Computed values

At the LAK on r²SCAN geometries level, an O atom (bonded to 3 In and 1 Zn; to 2 In and 1 Zn without the defect; 3.79 Å from the defect) at interstitial H (charge -1; as a hydroxyl; nearest metals Ga at 2.5 Å, In at 2.8 Å, Zn at 2.8 Å, Zn at 3.2 Å and Ga at 3.3 Å) in amorphous oxide with a metal composition of In:Ga:Zn = 3:1:2 (remark: such values missed their lab check; a learned potential made the glass; it may ionize in a larger cell; metals trap two of the electrons, and in HSE06 such forms are almost never as stable as charge +1) shows a C_Q(¹⁷O) of 2.32 MHz.
According to optB88-vdW//rev-vdW-DF2, SiHCl(a) → SiCl(a) + H(a) on the Ru(0001) facet (remark: not checked against measurements) has a ΔE_rxn (species adsorbed separately) of -0.34 eV.
According to r²SCAN+rVV10//rev-vdW-DF2, WO2F adsorbed on Si-terminated tetragonal WSi2(112) (remark: the same calculation in rev-vdW-DF2 missed its lab check) has an adsorption energy, with more negative values meaning stronger binding of -5.09 eV and a ΔE_form (ref. W(s), HF(g), H2O(g), H2(g)) of -3.06 eV.
According to a mean-field microkinetic model on rev-vdW-DF2 (worse than guessing on published processes), CoAl growth by thermal ALD on mixed Al/Co-terminated CoAl(110) with the pulse sequence Co(iPrDAD)2–Al(CH3)2Cl–H2 (doses: 10 Pa for 2 s then 100 Pa for 10 s then 100 Pa for 10 s, with 5 s purges, iPr-dad: 1,4-diisopropyl-1,4-diazabutadiene) (remark: this model missed its lab check; the model has no sink for the precursor's carbon, so any that stays limits growth; no sign that the precursor is stable; the precursor may go on decomposing, so the real window may end far lower; the film may be impure) has a highest temperature of the ALD window, scanned from 50 to 400 °C of 400 °C.
At the LAK on r²SCAN geometries level, an In atom (bonded to 4 O and 1 H; to 5 O without the defect; 1.96 Å from the defect) at an O vacancy holding two H (charge +2; as one H on metal and a hydroxyl; the missing O was bonded to 1 In, 1 Ga and 1 Zn; nearest metals In at 2.0 Å, Ga at 2.0 Å, Zn at 2.5 Å, Zn at 2.9 Å and Ga at 2.9 Å) in amorphous InGaZnO4 (cooled at 3 K/ps) (remark: such values missed their lab check, which had only other elements; a learned potential made the glass) shows a ¹¹⁵In quadrupolar coupling constant C_Q of -212 MHz.
At the rev-vdW-DF2//r²SCAN+rVV10 level, the etch step (*O)3SiF + HCl(g) → (*O)2SiClF + *OH (HCl breaking the Si-O back bond) on SiO2 (amorphous, free surface OH: 1.4 nm⁻²) (at the Si that starts bonded to F at 1.58, O at 1.62, O at 1.64 and O at 1.66 Å, whose 1.66 Å bond breaks, 1.45 nm² cell) (remark: not checked against measurements; one patch of a glass that a learned potential made; one site of one small amorphous model; the surface is metastable, as it has a lower form) shows an energy of adsorption before reaction (negative = favourable) of -0.30 eV, an E(product) − E(separated reactants) of -0.93 eV and an energy of reaction from isolated reactants to product at the most favorable site sampled of -1.07 eV.
At the r²SCAN+rVV10 level, the removal of one surface atom as MgCl2(g) on HCl/MgO(100) (8.5 molecules nm⁻² adsorbed on the clean surface) (1.41 nm² cell) (remark: not checked against measurements; a rebuilt layer, which a real surface needn't reach; an upper bound) shows a ΔE_rem (minimum over sites found, any ligands supplied by the surface) of 3.55 eV.
According to r²SCAN+rVV10, the reaction BH2* + H* → BH* + H2(g) (elimination from an adsorbed fragment; the group's H leaves with the other site's H) at two neighbouring rebonded atoms at a step's foot (Si-BH2 and Si-H) on Si(001)-(2×1) with SB steps having rebonded edges and H passivation away from the reaction site (4.73 nm² cell) (remark: a state with two lone dangling bonds may have a lower, spin-polarized form; other bonds change too; the initial surface has a lower form; the path's product lies well above the lowest; the surface rearranged as it relaxed) has a zero-point vibrational contribution to the energy of reaction to the separated products of -0.16 eV.
At the DFT (LDA) level, zinc blende AlN with In on 25% of the cation sites (stress-free, one quasi-random Al36In12N48 cell) (remark: not checked against measurements) shows an energy referenced to the wurtzite polymorph of -62.1 meV per formula unit.
According to DFT (r2SCAN), an As dangling bond (backed by one As, one Ga and one In) with added OH near the interface of Al2O3 on As-terminated In0.5Ga0.5As(001) (0.9 Å into the In0.5Ga0.5As from interface 1, the upper As-terminated (001) face of In0.5Ga0.5As against Al2O3) (remark: one site in one model; the site was built around H, so may be tight; a lower structure may be missing; the passivant doesn't stay bonded at the defect; the defect moves or rebonds away from this site; not checked against measurements) has a passivation reaction energy (negative if exothermic) exchanging atoms with O2 molecules and H2 molecules (Fermi level at mid-gap of In0.5Ga0.5As) of -3.49 eV and a passivation reaction energy (negative if exothermic) from H2O, releasing 1/2 H2 (Fermi level at mid-gap of In0.5Ga0.5As) of -1.00 eV.
At the r²SCAN+rVV10 on r²SCAN geometries level, an extra Mo atom in amorphous Al2O3 (charge +2, Fermi level at mid-gap, mean over cells' lowest sites) (remark: not checked against measurements; a learned potential made the glass; the glass settled further in some cells) shows a solution energy referenced to bulk Mo of 2.55 eV and a dissolution energy with respect to a free Mo atom of -3.44 eV.
According to RPBE, a regular Si-O bond near the interface of HfO2/SiO2 on Si0.75Ge0.25(001) strained to Si (0.5 Å into the amorphous SiO2 from interface 1, the upper (001) face of Si0.75Ge0.25 against SiO2, total charge 0, reaction: Si-O + H2O → Si-OH + H-O) (remark: one path at one site in one model; not checked against measurements) has an Ea (forward) of 2.71 eV.
According to ωB97M-V/SMD//B3LYP-D4, the cleavage of the Si–N bond of the silicon nitride cluster model Si(NHSiH3)2(NH2)-NH2 by HF in aqueous solution (3 further explicit waters, etchant at 1 mol/L, associative path) (remark: this method missed its lab check) has a Gibbs energy change ΔG for forming the prereaction complex from the separated reactants at 25 °C of -1.0 kJ mol⁻¹, a ΔG of TS1 for Si-F bond formation at 25 °C with respect to the separate reactants of 12.6 kJ mol⁻¹, a G(first intermediate, adduct) − G(separated reactants) at 25 °C of -46.5 kJ mol⁻¹, a ΔG(IM2) relative to isolated reactants (adduct, T = 25 °C) of -46.1 kJ mol⁻¹, a Gibbs free energy of TS2 (Si–N bond cleavage) relative to the separated reactants at 25 °C of -27.4 kJ mol⁻¹ and a product-complex free energy at 25 °C, referenced to the free reactants of -90.9 kJ mol⁻¹.
According to RPBE//rev-vdW-DF2, an adlayer of MoCp on Mo(111) (1.55 nm² cell) (remark: not checked against measurements) has an average formation energy per adsorbate at a coverage of 0.6 nm⁻², relative to bulk Mo and gas-phase CH4 and H2 of 4.65 eV, an average formation energy per adsorbate at a coverage of 1.3 nm⁻², relative to bulk Mo and gas-phase CH4 and H2 of 4.79 eV, an average formation energy per adsorbate at a coverage of 1.9 nm⁻², relative to bulk Mo and gas-phase CH4 and H2 of 5.07 eV, an average formation energy per adsorbate at a coverage of 2.6 nm⁻², relative to bulk Mo and gas-phase CH4 and H2 of 5.16 eV, an average formation energy per adsorbate at a coverage of 3.2 nm⁻², relative to bulk Mo and gas-phase CH4 and H2 of 5.56 eV and an average formation energy per adsorbate at a coverage of 3.9 nm⁻², relative to bulk Mo and gas-phase CH4 and H2 of 6.01 eV.
At the optB88-vdW//rev-vdW-DF2 level, the reaction IrCp(CO)2* → Ir(CO)2* + (Cp)* on Ir(211) (remark: the same calculation in rev-vdW-DF2 missed its lab check; a pose with a barely broken bond is lower; the barrier may be too low, as DFT didn't follow the whole path; it probably has a faster way to split; an earlier saddle may be higher; the top lies below the separated reactants or products) shows an ETS − EIS, with the adsorbed reactant as initial state of -0.04 eV.
According to r²SCAN+rVV10, H2O adsorbed on bare Ni(111) (coverage 1.20 per nm², intact) has a shortest bond from adsorbate O to surface Ni of 2.11 Å and a largest change in O-H bond length on adsorption of 0.008 Å.